{"formula": "Cd3SSe2", "sg": "Cc", "xc": "r2SCAN+rVV10 with HSE06 band edges", "p-type pinning level above the valence band edge [eV]": -0.14, "n-type Fermi-level limit below the conduction band edge [eV]": -0.90}